Simulation summary

compound & space group & case & functional & ¹⁷O CQ [MHz] & site spin magnetisation (Voronoi-cell integration) [electrons] \\
\hline
monoclinic HfO2 & P21/c & La on Hf's site next to Nb on Hf's site, charge +1, spin 1/2, about C1 symmetry, nucleus: O with 2 Hf at 2.04 to 2.09 Å, 1 O at 2.09 Å and 1 La at 2.35 Å, 2.09 Å from the atom with the most spin & r²SCAN on HSE06 geometries & -7.00 & 0.444 \\